DFT (r2SCAN) predicts that CrVO4-type TiPO4 in Cmcm has a site magnetic moment (max.) of 0.66 μ_B, a saturation magnetic polarisation J_s of 0.00 T and an E(lowest non-FM order) − E(FM) of -38 meV per magnetic atom.
hybrid DFT (HSE06) gives orthorhombic sodium zinc sulfide Na2ZnS2 in Ibam a volume per atom of 21.3 A^3/atom.
DFT (r2SCAN) predicts that tetragonal iron gallium arsenide FeGaAs2 in I-42d has a site magnetic moment (max.) of 3.31 μ_B, a saturation magnetic polarisation J_s of 0.00 T and an E(lowest non-FM order) − E(FM) of -380 meV per magnetic atom.
DFT (r2SCAN) predicts that LiCaGdSn in F-43m has a total magnetic moment per atom of 0.00 μ_B/atom.
r2SCAN+rVV10 gives trigonal zirconium monobromide in P3m1 a calculated density of 5.77 g/cc, an energy relative to competing phases of 69 meV per atom, an atomisation energy per atom of 4.84 eV/atom and a DOS(E_F) of 0.32 per eV per atom.
DFT (r2SCAN) predicts that Cs2NiAs2 in Cmcm (temperature: 600, doping: 20) has a N_v*K* for holes (p = 10²⁰ cm⁻³, T = 600 K) of 0.5, a maximum p-type power factor at 600 K (τ = 10 fs) of 10.8 μW/(cm K²), a (S²σ)_max for hole doping along the highest-PF axis (CRTA, τ = 10 fs, T = 600 K) of 31.8 μW/(cm K²) and a p-type PF_best/PF_worst at 600 K and the optimal doping for the best axis of 189.8.
r2SCAN+U gives cubic thallium cobalt trichloride in Pm-3m a volume per atom of 23.5 A^3/atom.
DFT (r2SCAN) predicts that tetragonal strontium chromium phosphide SrCrP in P4/nmm has a volume per atom of 21.7 A^3/atom.
r2SCAN+D4 gives tetragonal copper gold tantalum selenide CuAu2TaSe4 in P-42m a calculated density of 7.75 g/cc and an energy relative to competing phases of 56 meV per atom.
DFT (r2SCAN) predicts that orthorhombic thallium strontium bromide TlSrBr3 in Pnma has a calculated density of 4.80 g/cc, an energy relative to competing phases of 20 meV per atom and an atomisation energy per atom of 3.41 eV/atom.
DFT (r2SCAN) gives SrIrSi in P4/nmm a calculated density of 6.91 g/cc, an energy relative to competing phases of -25 meV per atom, an atomisation energy per atom of 5.35 eV/atom and a DOS(E_F) of 0.45 per eV per atom.
a study of an altermagnet's splitting in HSE06 (with r2SCAN+U's k-mesh correction) gives Fe2O(PO4) in I41md (remark: from a coarse k-mesh) a mean AM spin splitting at the HSE06 level of 0.296 eV.
DFT (PBE) gives Yb2GaTaO6 in P21/c a total magnetic moment per atom of 0.00 μ_B/atom.
DFT (PBE) predicts that Lu3Pt5Al in P-62m has a volume per atom of 18.7 A^3/atom.
r2SCAN+U predicts that cubic barium manganese actinium oxide BaMn2AcO6 in Fm-3m has a total magnetic moment per atom of 0.70 μ_B/atom.
DFT (PBE) gives rhombohedral sodium copper chloride NaCuCl2 in R-3m a total magnetic moment per atom of 0.00 μ_B/atom.
r2SCAN+rVV10 predicts that NaTlPo in Pnma has a calculated direct band gap of 0.72 eV.
r2SCAN+rVV10 predicts that FeAlO2(OH)2 in Fdd2 has a max. AM spin splitting of 0.40 eV, an average altermagnetic spin splitting of 0.097 eV and an energy of the lowest non-altermagnetic order relative to the lowest altermagnetic order of 80.5 meV per magnetic atom.
DFT (r2SCAN) gives monoclinic intermetallic LaLu3IrAu3 in Pm a volume per atom of 23.0 A^3/atom.
PBEsol+DMFT at 600 K, paramagnetic gives lanthanum orthoferrite (LaFeO3) a largest DMFT instantaneous local moment m_inst along the spin quantisation axis of 4.68 μ_B, a largest PM-state long-lived site magnetic moment along one axis calculated with DMFT of 4.6 μ_B and a paramagnetic DFT+DMFT gap of 2.9 eV.
DFT (r2SCAN) gives monoclinic gold tin fluoride AuSnF8 in C2/c a volume per atom of 14.1 A^3/atom.
PBEsol against the same mixture predicts that MgZr2Ni2 in P4/mbm (compare: mixture) has a formation energy with respect to competing phases (PBEsol) of -7 meV per atom.
DFT (r2SCAN) gives hexagonal intermetallic Ti3Pt3Al2 in P6_3/mcm a calculated density of 10.29 g/cc, an energy relative to competing phases of 31 meV per atom, an atomisation energy per atom of 5.75 eV/atom and a DOS(E_F) of 0.48 per eV per atom.
DFT (r2SCAN) predicts that TaVC2 in I41/amd has a total magnetic moment per atom of 0.00 μ_B/atom.